| crystal | symmetry | case | theory | remark | result |
|---|---|---|---|---|---|
| Al(CH3)2 adsorbed on Al-terminated Al3Ta(110) precovered with 5.7 I per nm² | - | 1.4 nm² cell | RPBE//rev-vdW-DF2 | the same calculation in rev-vdW-DF2 missed its lab check on clean surfaces; an adsorbed state may be short-lived | energy of formation from Al(s), CH₄(g) and H₂(g) 0.76 eV |
| otherwise H-terminated diamond (110) surface | - | reaction H(g) + NH2* → NH* + H2(g) (abstraction by a radical) at a surface C atom, adjacent C-H group, surface supercell of 1.07 nm² | transition-state theory on HSE06-D3(BJ)//r2SCAN+rVV10 | r2SCAN+rVV10 missed its lab check on barriers | base-10 logarithm of the per-site rate (s⁻¹, per free site) of barrier crossing from the gas at 1 Torr and 700 °C 4.0; base-10 logarithm of the per-site rate (s⁻¹, per free site) of barrier crossing from the gas at 1 Torr and 900 °C 4.1; base-10 logarithm of the per-site rate (s⁻¹, per free site) of barrier crossing from the gas at 1 Torr and 1100 °C 4.1 |
| Σ9 (221)[11̄0] symmetric tilt grain boundary in face-centred cubic Cu with S replacing Cu at the boundary | - | one S atom per 0.39 nm² of GB area, tension normal to the GB at 0 K, lateral lattice parameters fixed, 80-site bicrystal, minimum width 5.1 Å, GB spacing 12 Å | r2SCAN meta-GGA | not checked against measurements | change in ideal tensile strength relative to the clean grain boundary -22.3 % |
| a-In-Al-Zn-O (In:Al:Zn = 3:1:2) containing an H_i defect | - | - | r2SCAN meta-GGA | a learned potential made the glass; not checked against measurements; the RPA puts such levels lower in energy; some of its traps are shallow in r2SCAN, and may ionise in a larger cell | standard deviation across samples of the thermodynamic (+1/-1) transition level, each charge state at its most stable site 0.11 eV |
| wurtzite Al₀.₆₇Sc₀.₃₃N(0001) film sandwiched between two Mo(110) electrodes under short-circuit boundary conditions | - | 8 cation planes thick, ordered alloy with zigzag chains of the rarer cation, bcc Mo strained to fit the film, abrupt single-domain model, polarized from bottom to top, with one N vacancy in the layer of cation plane 3 from the bottom, one per 83 Å², neutral cell, planes counted from the interface that the polarization points away from | r2SCAN+rVV10 | not checked against measurements | Fermi-level density of states of cation layer 7 0.012 per eV per cation; Fermi-level density of states of cation layer 8 0.056 per eV per cation |
| Ru(PF₃)₂ adsorbate on RuSi(110) in the CsCl structure, terminated by both Ru and Si, carrying 6.2 preadsorbed P per nm² | - | periodic surface cell of 0.97 square nanometres | rev-vdW-DF2 | the surface itself rearranges; the layer rearranges into a higher form than its reference, and a lower one may exist | net Bader charge of the adsorbate -0.01 e; ΔΦ_ads 0.11 eV; largest harmonic frequency of the adsorbed species 856 cm^-1 |
| Ba/Ta co-doped tetragonal ZrO₂ (P42/nmc) with 6.25% Ba and 12.5% Ta on the cation sites | - | 0 GPa, Zr₂₆Ta₄Ba₂O₆₄ quasirandom supercell, single configuration | DFT (PBEsol) | not checked against measurements; the tetragonal cell is distorted, and is tetragonal only on average | average high-frequency dielectric constant ε_∞ 5.59 |
| m-hafnium oxide | - | In incorporated on the Hf sublattice next to Nb incorporated on the Hf sublattice (In_Hf–Nb_Hf), lowest-energy configuration for each charge state | DD-r2SCAN | the supercell may bias an open shell's anisotropy; not checked against measurements | rate of change of the formation energy with equibiaxial tensile strain in (001), charge -1, Fermi level at the top of the valence band -30 meV/%; strain derivative of the defect formation energy under uniaxial tension along [100], charge state -1, Fermi level at the VBM -50 meV/% |
| Os2Al3 | I4/mmm | - | PBEsol on rescaled r2SCAN geometries | not checked against measurements | area-normalized bulk ballistic conductance G_bal/A along [11̄1̄] at 300 K 0.310 ×10¹⁵ S/m² |
| the reaction CH2C* → CH2* + C* on Al-terminated NiAl(100) | - | - | harmonic transition-state theory on optB88-vdW//rev-vdW-DF2 | the same calculation in rev-vdW-DF2 missed its lab check on barriers | log10 of the rate constant of the forward reaction in s⁻¹ at 200 °C -1.0; log10 of the rate constant of the forward reaction in s⁻¹ at 300 °C 1.5; log10 of the rate constant of the forward reaction in s⁻¹ at 400 °C 3.2; log10 of the reverse reaction rate per site in s⁻¹ at unit coverages and 300 °C -6.9 |
| SiO₂(101) (α-cristobalite, 4.9 single silanols/nm²) | - | band of the antisymmetric C-H stretch of CH3 bonded to N (the lower in wavenumber of 2 such; 6 modes per cell) at the reacting site after the step O-H* + HfCp(NMe2)3 → O-Hf(NMe2)3* + CpH, slab model with a cell area of 1.6 nm² | DFT (PBEsol) | not checked against measurements; the product may have lower forms; rough, from few k-points | in-plane IR intensity per cell (x + y) 130 km/mol |
| HZO | Pc | La incorporated on the Hf sublattice next to Ta incorporated on the Hf sublattice (La_Hf–Ta_Hf), polar orthorhombic phase, Hf and Zr in alternate (001) planes, charge +1, spin 1/2, about C1 symmetry, nucleus: Ta with 7 O at 1.87 to 2.27 Å, part of the defect, 3.75 Å from the atom with the most spin | r2SCAN on HSE06 geometries | transition-metal guests' couplings missed their lab check; a lower, rearranged state exists; the isotropic part lacks core polarization; in a test radical the isotropic part was over 25% off the all-electron value | anisotropic hf constant b(¹⁸¹Ta) (defined by A∥ = a + 2b) -0.14 MHz |
| amorphous oxide of In and Ga in the atomic ratio 1:2 | - | Ga atom (bonded to 4 O at 1.85 to 1.89 Å), quenched sample no. 7, free of defects | r2SCAN meta-GGA | such values missed their lab check; a learned potential made the glass | ⁷¹Ga quadrupolar coupling constant C_Q -15.8 MHz; asymmetry parameter η of the electric field gradient tensor 0.63 |
| Si–Si bond-breaking reaction of NH₄⁺/F⁻ with SiF₃-SiH₃, a cluster model for silicon, in water | - | 3 more waters included explicitly, 1 mol dm⁻³ etchant with its components already associated, proceeds associatively | r2SCAN-D4/SMD//B3LYP-D4 | this method missed its lab check; in ωB97M-V/SMD it lies below a neighboring minimum, so is no barrier from that side | Gibbs free energy of the fourth transition state (2 H transfers) relative to the separated reactants at 25 °C 23.2 kJ/mol |
| alpha-gallium oxide | - | Fe incorporated on the Ga sublattice (Fe_Ga), q = +2, S = 3/2, without phonon–carrier scattering, n_def = 1×10²⁰ cm⁻³ | r2SCAN + T-matrix and Boltzmann transport | this method missed its lab check on dopants that give free carriers; the defect's scattering is probably a little low; leaves out scattering by the defect's spin or reorientation | average inverse phonon lifetime due to defects at 1.5 THz 1.5 ns⁻¹; average inverse phonon lifetime due to defects at 2 THz 5.9 ns⁻¹; average inverse phonon lifetime due to defects at 3 THz 67 ns⁻¹; average inverse phonon lifetime due to defects at 4 THz 74 ns⁻¹; average inverse phonon lifetime due to defects at 6 THz 81 ns⁻¹; average inverse phonon lifetime due to defects at 8 THz 110 ns⁻¹ |
| one adsorbed F atom on an V(110) substrate | - | - | RPBE | the same calculation in r2SCAN+rVV10 missed its lab check on barriers; the program warned about an electronic state; the slab's magnetism may be an artefact | lowest hopping diffusion barrier 0.139 eV |
| Al(N(CH₃)₂)2(C5H5)_ads → Al(N(CH₃)₂)2_ads + C5H5_ads on the Al-terminated Ni₂Al₃ (101̄1) surface | - | - | RPBE//rev-vdW-DF2 | an adsorbate's ring lies on the surface, and has nearly left its metal | reaction barrier measured from the adsorbed reactant 0.59 eV |
| wurtzite GaN | P63mc | interstitial F next to interstitial H, net spin 1 μB at charge +1 and 0 μB at charge 0, in a metastable form at charge 0 | HSE06 + one-dimensional multiphonon theory | the same atoms are lower as another defect; from an extrapolated curve; such values missed their lab check badly, and real capture can be far faster | σ_p (direct multiphonon, 300 K, q = 0) 1.7e-22 cm²; σ_p (direct multiphonon, 450 K, q = 0) 6.5e-20 cm²; direct multiphonon rate coefficient for hole capture at T = 300 K into the defect with initial charge q = 0 1.7e-15 cm³/s; apparent activation energy E_σ for hole capture at charge 0, from the cross-section near 300 K 0.46 eV |
| single Pd adatom on one-layer MoSe₂ | - | - | HSE06//r2SCAN+rVV10 | the same calculation in r2SCAN+rVV10 missed its lab check on barriers | lowest hopping diffusion barrier 0.320 eV |
| amorphous Si₃N₄ with surface NH₂ (4.3 nm⁻²) and NH (4.3 nm⁻²) | - | gain peak (mostly the C-H stretch of CH3 bonded to N) in the infrared difference spectrum (after less before, reacting groups only, field normal to the surface, 20 cm-1 line width) of the step N-H* + Hf(NMe2)4 → N-Hf(NMe2)3* + HNMe2, slab model with a cell area of 1.2 nm² | r2SCAN+rVV10 | such values missed their lab check in r2SCAN+rVV10; one small patch, and a learned potential made the glass; the product may have lower forms | harmonic normal-mode frequency 3062 cm^-1 |
| short-circuited TaC(111)/Ga₀.₆₇Sc₀.₃₃N(0001)/TaC(111) capacitor with a wurtzite film and C-terminated electrodes | - | 8-cation-plane alloy film, zigzag-chain minority-cation order, TaC (rock salt) strained to match, abrupt contacts, single-domain state, planes indexed from the contact P points away from | r2SCAN+rVV10 | not checked against measurements | Fermi-level density of states of cation layer 1 0.065 per eV per cation; Fermi-level density of states of cation layer 2 0.0042 per eV per cation; Fermi-level density of states of cation layer 3 0.00055 per eV per cation; Fermi-level density of states of cation layer 4 7.5e-05 per eV per cation; Fermi-level density of states of cation layer 5 6.5e-05 per eV per cation; Fermi-level density of states of cation layer 6 0.00036 per eV per cation |
| amorphous indium gallium zinc oxide with an atomic ratio of In:Ga:Zn = 5:1:3 | - | In atom (bonded to 5 O at 2.06 to 2.20 Å), quenched sample no. 5, free of defects | HSE06 on r2SCAN geometries | such values missed their lab check, which had only other elements; a learned potential made the glass | ¹¹⁵In quadrupolar coupling constant C_Q 317 MHz |
| (010) 180° domain wall in orthorhombic Pca21 Hf₀.₈₂₁Ti₀.₁₇₉O₂ | - | tetragonal distortion pattern reversed across the wall, polar layers aligned, Pbca-like at the wall, single random configuration of 168 sites | PBEsol on r2SCAN+rVV10 geometries | not checked against measurements | areal energy density of the domain wall -8 mJ/m² |
| gaseous Hf(NH2)(NMe2)3 | - | name: amidotris(dimethylamido)hafnium | binary-encounter-Bethe (BEB) theory on G0W0 levels//ωB97X-D3(BJ) | not checked against measurements | σ_max (total electron-impact ionization) 34.8 Å²; electron energy at the ionization cross section maximum 72 eV |
| gaseous Re(CH3)Cl4 | - | - | ωB97M-V//ωB97X-D3(BJ) | the singlet is spin-contaminated, so the true gap may be twice this; strong spin-orbit coupling is left out | E(singlet) − E(triplet) 33.0 kJ/mol |
| alpha-Al2O3 | R-3c | Y on Al's site next to a vacancy of O, charge -1, spin 1/2, about C1 symmetry, nucleus: Al with 5 O at 1.87 to 2.05 Å, 3.03 Å from the atom with the most spin | DD-PBE0 on HSE06 geometries | - | ²⁷Al nuclear quadrupole coupling constant (NQCC) -5.31 MHz; Voronoi spin population of the atom -0.018 electrons |
| tantalum nitride | P6̄2m | P at a vacancy trap on the Ta sublattice, lowest-energy Ta site, P coordinated to 3 N | PBEsol on rescaled r2SCAN geometries | not checked against measurements; the small cell strains the interstitial, raising its energy; includes the vacancy's move to another kind of site | ZPE-uncorrected E_bind(P_i–vacancy) with attraction taken as positive 4.20 eV; trapping energy of interstitial phosphorus at the vacancy (positive if trapping is favourable, including r2SCAN zero-point energy) 4.22 eV |
| 4H-SiC | P63mc | C on Si's site next to Ti on Si's site, 4H polytype, charge -1, C1 symmetry, local vibrational mode: the 3rd highest of 5, in a phonon gap | r2SCAN meta-GGA | less sure, as it changed much in a smaller cell | fractional contribution to the mode kinetic energy from one C neighbor 1.69 Å from the defect's C 0.15; fractional contribution to the mode kinetic energy from one C neighbor 1.70 Å from the defect's C 0.15; fractional contribution to the mode kinetic energy from one C neighbor 1.60 Å from the defect's C 0.13; KE(defect C)/KE(mode) 0.11; modal KE fraction (nearby C, higher value of 2) 0.10; fractional contribution to the mode kinetic energy from one C neighbor 1.66 Å from the defect's C 0.04 |
| bare Ti(0001) substrate | - | ordered monolayer of the phosphonic acid C4H11O3P (R-PO(OH)2 → RPO3H* + ½ H2, R = butyl), molecules packed at 3.37 per nm², 1 to a cell | BEEF-vdW on rev-vdW-DF2 geometries | not checked against measurements; r2SCAN+rVV10's magnetism here may be an artefact; a packing that reacted further is lower, so the layer may not last; without spin, though the layer may be magnetic | monolayer formation energy per molecule from the uncoated substrate and the vapor (negative values favorable) -3.66 eV |
| H interstitial near the HfO₂–Ge(001) interface | - | 1.2 Å into the Ge from interface 2, the lower (001) face of Ge against HfO2, bonded to 1 O at charge +1, bonded to 1 O at charge -1 | HISS | one site in one model; includes a wider rearrangement of the stack; the H stays a proton, with its electrons on the stack's own atoms; its depth differs with its charge; the same calculation in HSE06 missed its lab check | effective Hubbard correlation energy U of the defect at charge 0 -0.54 eV |
| platinum dialuminide | Fm3̄m | suspended 0.46 nm diameter [110]-oriented nanowire, 4 atoms/cell, cell formula Al₃Pt | r2SCAN meta-GGA | not checked against measurements | formation energy per atom relative to the bulk compound at 0 K (chemical potential of excess atoms taken from aluminum metal) 1.485 eV/atom; excess energy normalised by nominal surface area (T = 0 K, extra atoms referred to aluminum metal) 1.59 J m⁻² |
| bare Mo(110) | - | band of the antisymmetric C-H stretch of CH2 bonded to C and three Mo (one mode per cell) at the reacting site after the step ZnEt2 → ZnEt* + Et*, 1.1 nm² cell | rev-vdW-DF2 | not checked against measurements; the product may have lower forms | IR intensity per cell with the field normal to the surface 0.0 km/mol |